crystal, space group, case, functional, remark, result
H₇NSSi₂, Cc, -, r2SCAN+rVV10, doubtful, directionally averaged hole effective mass (harmonic mean) 1.775 mₑ
CTe2, P42/mnm, -, r2SCAN+D3(BJ), -, directionally averaged hole effective mass (harmonic mean) 0.522 mₑ
ZrGeO4, Cmmm, -, mBJ, -, directionally averaged hole effective mass (harmonic mean) 1.982 mₑ
Ca₃O₆W, Fm3̄m, under an applied pressure of 3 GPa, mBJ, doubtful, directionally averaged hole effective mass (harmonic mean) 1.820 mₑ
Na3TaSe4, I-42m, on the lattice of Na3TaS4, r2SCAN, -, directionally averaged hole effective mass (harmonic mean) 1.758 mₑ
F₆PbRe, R3̄, -, HLE17, doubtful, directionally averaged hole effective mass (harmonic mean) 3.222 mₑ
Sr3VN3, Cmcm, -, PBEsol, doubtful, directionally averaged hole effective mass (harmonic mean) 1.975 mₑ
CdGaLiSe₄Zn, I4̄, "biaxial ε∥ = +1.5%, (110) plane", r2SCAN, -, directionally averaged hole effective mass (harmonic mean) 0.403 mₑ; elastic strain energy 2.926 meV per atom; mean in-plane normal stress in the tension-positive convention 1.235 GPa
KTlCdZrS4, I222, -, PBEsol, doubtful, directionally averaged hole effective mass (harmonic mean) 0.817 mₑ
CdI₆Mg₂, C2/m, under an applied pressure of 2 GPa, LDA, doubtful, directionally averaged hole effective mass (harmonic mean) 0.793 mₑ
B₂GaO₆Sc, R3̄, -, TASK, -, directionally averaged hole effective mass (harmonic mean) 2.062 mₑ
MgScNO, Pbcm, -, LAK, doubtful, directionally averaged hole effective mass (harmonic mean) 0.530 mₑ
Zn8S5Se2Te, P3m1, -, TASK, -, directionally averaged hole effective mass (harmonic mean) 0.348 mₑ; median optical excitation energy 7.293 eV
AsOF, Cc, -, TASK, -, directionally averaged hole effective mass (harmonic mean) 1.788 mₑ
Ga₂InSe₂Te, -, "nanosheet, +3% in-plane uniaxial strain perpendicular to the shortest lattice vector, other dimensions fixed", r2SCAN, -, "directionally averaged hole effective mass (harmonic mean) 0.267 mₑ; elastic strain energy 5.529 meV per atom; σ2D (uniaxial, tensile positive) 1.789 N/m"
BrCl₁₄P₃, I4/m, "uniaxial ε_[110] = -3%, ε⊥ = 0", r2SCAN, doubtful, directionally averaged hole effective mass (harmonic mean) 4.465 mₑ